First-principles data

BiTaO4 [P-1] (along: 1 0 0) was studied in DFT-r2SCAN, where its theoretical tensile strength equals 11.1 GPa and its tensile strain at maximum stress equals 24 %.